First-principles data

SrO (Fm3̄m), cleavage fracture on (210) planes by r2SCAN meta-GGA (remark: this method missed its lab check; may depend on the slab's thickness; leaves out plastic flow and lattice trapping) => minimum Griffith mode-I fracture toughness over crack-front directions 0.52 MPa m^0.5, maximum Griffith mode-I fracture toughness over crack-front directions 0.53 MPa m^0.5
wurtzite AlN (P63mc), Mo on Al's site, charge +2, spin 1/2, about Cs symmetry, nucleus: Al with 4 N at 1.86 to 1.96 Å, 3.08 Å from the atom with the most spin, mean of 2 alike by DD-PBE0 on HSE06 geometries => ²⁷Al quadrupolar coupling constant 9.83 MHz, integrated spin magnetization in the atom's Voronoi volume 0.007 electrons
OH-terminated m-HfO₂(1̄11) (terminal OH: 2.3 nm⁻², bridging OH: 2.3 nm⁻²), O atom (bonded to C and Hf, and to Hf of the surface; one of 2 alike) of intact adsorbed Hf(OtBu)4, coverage 0.57 per nm² by r2SCAN ΔSCF on r2SCAN+rVV10 geometries (remark: not checked against measurements) => core-level O 1s binding-energy shift (relative to O bonded to C and Hf in gaseous Hf(OtBu)4) -0.19 eV, initial-state part of the O 1s shift (relative to O bonded to C and Hf in gaseous Hf(OtBu)4) 0.94 eV, final-state (screening) part of the O 1s shift (relative to O bonded to C and Hf in gaseous Hf(OtBu)4) -1.13 eV
lanthanum-doped Hf₀.₇₅Zr₀.₂₅O₂ in the polar Pca2_1 phase, La on 6.25% of cation sites with compensating V_O on 1.56% of O sites, stress-free, one quasi-random Hf23Zr7La2O63 cell, uniform polarization reversal with oxygen crossing the cation planes, through Pbcm by DFT-LDA (remark: not checked against measurements) => barrier height for polarization switching 143.1 meV per formula unit, energy of the switched state relative to the initial state, with the dopant sites unchanged 4.0 meV per formula unit, c-axis spontaneous polarization, half the polarization change on switching 65.7 μC/cm2
wurtzite GaN (P6₃mc), Sc–Ca defect pair (Sc_Ga–Ca_Ga), charge +1, spin 1, about Cs symmetry by PBEsol on HSE06 geometries => total calcium spin population 0.06 electrons, total gallium spin population 0.00 electrons, total nitrogen spin population 1.94 electrons, total scandium spin population 0.00 electrons
ordered Mg₀.₅Zn₀.₅O (Pmc2₁), interstitial Cl atom (Clᵢ), an ordered alloy, in the growth that favours it most, with chemical potentials relative to the elements of -1.2 eV for Cl by r2SCAN with HSE06 band edges (remark: a lower state may be missing; the guest may have taken a host atom's site; not checked against measurements) => formation energy at the VBM for charge state +1 1.92 eV, formation energy at the VBM for charge state 0 4.21 eV, formation energy at the VBM for charge state -1 6.55 eV
H interstitial near the o-Hf₀.₅Zr₀.₅O₂(100)/a-SiO₂ interface, 6.2 Å into the orthorhombic Hf0.5Zr0.5O2 from interface 2, bonded to 1 O at charge +1, bonded to 1 Hf + 1 Zr at charge -1 by TASK (remark: one site in one model; the H stays a proton, with its electrons on the stack's own atoms; its depth differs with its charge; the same calculation in HSE06 missed its lab check) => Hubbard U of the defect level, U_eff, with q = 0 as the middle charge state -2.91 eV
reaction Co(Me-amd)2* → Co(CH3NC(CH2)NCH3)(Me-amd)* + H* on Si-terminated CoSi2(111) precovered with 6.1 I per nm², 1.49 nm² cell, Me-amd: N,N'-dimethylacetamidinate by optB88-vdW//rev-vdW-DF2 (remark: the same calculation in rev-vdW-DF2 missed its lab check on clean surfaces' barriers; the surface itself rearranges; the search may have missed a lower arrangement of the layer) => TS energy vs. gas-phase reactant 0.67 eV
*Ti(CH₃)Cl₃ decomposition to *TiCl₃ + *CH₃ over the Al-terminated (110) facet of Al₃Ti already covered by 17.1 H adatoms per nm², 1.4 nm² cell by rev-vdW-DF2 (remark: the saddle has no imaginary mode on a rigid slab; the layer rearranges into a higher form than its reference, and a lower one may exist; the search may have missed a lower arrangement of the layer) => breaking Ti-C bond distance at the TS 2.95 Å, net charge on the adsorbate at the saddle point (Bader partitioning) -0.92 e, E_ZPE(TS) − E_ZPE(IS) 0.00 eV
NbOI₂-structured monolayer NbOBr₂, at +2% strain along the halogen-bridged axis with the other axis held, uniform polarization reversal at fixed lattice, s is the path length over all atoms by r2SCAN+rVV10 (remark: not checked against measurements) => polar metal displacement d_M along the metal–oxygen chain at reaction coordinate s = 0.03 Å 0.10 Å, polar metal displacement d_M along the metal–oxygen chain at reaction coordinate s = 0.08 Å 0.08 Å, polar metal displacement d_M along the metal–oxygen chain at reaction coordinate s = 0.13 Å 0.05 Å, polar metal displacement d_M along the metal–oxygen chain at reaction coordinate s = 0.18 Å 0.02 Å, polar metal displacement d_M along the metal–oxygen chain at reaction coordinate s = 0.23 Å 0.00 Å
In-Ga-Zn oxide (amorphous, 5:1:3 metal atomic ratio), hydroxyl's H at an O vacancy holding two H (charge +2) by HSE06 on r2SCAN geometries (remark: such values missed their lab check, which had only other elements; a learned potential made the glass; some sites include a lasting rearrangement of the glass) => magnitude of the ²H NQCC C_Q, 6-site average 0.218 MHz, smallest ²H NMR quadrupolar coupling magnitude C_Q in a set of 6 sites 0.144 MHz, maximum magnitude of the ²H quadrupolar coupling constant C_Q over 6 sites 0.278 MHz, ²H C_Q magnitude std. dev. (1σ, 6 sites) 0.046 MHz, ⟨abs(C_Q)⟩ of ²H over 3 sites whose O is bonded to 3 In 0.206 MHz, ²H nuclear quadrupole coupling constant C_Q for H on O coordinated to 1 In and 2 Zn (mean absolute value, 3 sites) 0.231 MHz
Ir(111), with a quarter layer of O in fcc hollows (2×2), Br atom (bonded to Si, and to Ir of the surface; one of 3 alike) of intact adsorbed SiBr4, coverage 0.98 per nm² by PBEsol ΔSCF on r2SCAN+rVV10 geometries (remark: not checked against measurements; at best metastable, as a reacted form is lower) => BE(Br 3d5/2) + Φ(adsorbate-free surface) − BE(Br 3d5/2, Br bonded to Si in SiBr₄ gas) -2.05 eV